formula	space group	functional	result
Mn₄CoN₅	I4/m, tetragonal	r2SCAN meta-GGA	bulk modulus 237 GPa
Cu3In2AlO6	P63/mcm	r2SCAN+U	cell volume per atom 12.4 Å^3/atom
LiBe₅NO₂F₁₂	P1, triclinic	r2SCAN+rVV10	magnetization M 0.00 Bohr magnetons per atom
PtSeS	R3m, rhombohedral	vdW-DF-cx	calculated minimum direct energy gap 0.80 eV